DFT results

| formula | space group | case | method | remark | result |
|---|---|---|---|---|---|
| trigonal PdTl2F6(10-10) surface | P-3m1 | 10.2 Å thick layer | r2SCAN meta-GGA | - | E_vac − E_CBM 4.96 eV |
| orthorhombic Ca2Pt4GaSi3 | C222 | substitutional aluminum impurity at the silicon site (AlSi) (5-fold site), sublattice concentration 1/9 | SevenNet-l3i5 (machine-learned potential) | - | substitutional energy -0.11 eV |
| Ba8AuAg3 | R-3m | neutral Ba vacancy (next to 2 Ag and 1 Au), 24-atom cell, from the pure elements | HSE06 hybrid DFT | doubtful: it includes the strain energy of another functional's geometry | formation energy 1.41 eV |
| hexagonal HfRhSn | P-62c | neutral rhodium vacancy (VRh) (9-fold site), 36-atom supercell, referenced to the pure elements | GGA-PBEsol | - | formation energy 1.97 eV |
| SrCo2N2 | I4/mcm | (100) surface, 12.0 Å film | GGA-PBEsol | - | surface energy 2.22 J/m2 |
| trigonal YSc2Al3N6 | P-3m1 | neutral scandium-on-yttrium antisite defect (ScY), 48-atom supercell, referenced to the pure elements | r2SCAN meta-GGA | - | formation energy -1.25 eV |
| tetragonal Cu3AlS4 | I-42m | - | GGA-PBEsol | - | electronic DOS in a window of about ±0.4 eV centered on the Fermi energy 0.596 states/eV per atom |
| TiAl3 | - | (111) film, about 11 Å thick, with Ir for the outermost Al | r2SCAN meta-GGA | - | work function 4.32 eV |
| trigonal YInSe3 | P3m1 | substitutional antimony impurity at the selenium site (SbSe) (next to 1 In), sublattice concentration 1/27 | r²SCAN+D3(BJ) | - | calculated largest Eg near the Fermi energy 0.293 eV; calculated occupied-unoccupied gap 0.000 eV |
| Zn5SeTe4 | I-4m2 | (100) surface, 4.2 Å film | r2SCAN meta-GGA | - | calculated E_gap 2.36 eV |
| monoclinic Mg2Pb5S7 | C2/m | neutral sulfur self-interstitial (S_{i}), 42-atom supercell, referenced to the pure elements | vdW-DF-cx | doubtful: it includes the strain energy of another functional's geometry | formation energy 1.27 eV |
| Hf3Ti5Co4Au4 | Cm | - | vdW-DF | - | electronic DOS in a window of about ±0.4 eV centered on the Fermi energy 0.806 states/eV per atom |
| WIr | - | film, in (110) orientation,, ca. 8 Å thick, outermost iridium exchanged for platinum | GGA-PBEsol | - | electronic DOS in a window of about ±0.2 eV centered on the Fermi energy 0.768 states/eV per atom |
| Sn4TeS7 | - | neutral sulfur vacancy (VS) (site 3 of 3) in a sheet, 36-atom supercell, referenced to the pure elements | PET-OMAD-S (machine-learned potential) | - | formation energy 1.57 eV |
| orthorhombic YIrGa(0 0 1) surface | Pnma | 15.4 Å thick layer | GGA-PBEsol | - | work function 3.01 eV |
| monoclinic CaLaAgTe3 | P21/m | - | TASK | - | hole eff. mass (directional harmonic avg.) 0.467 m_e |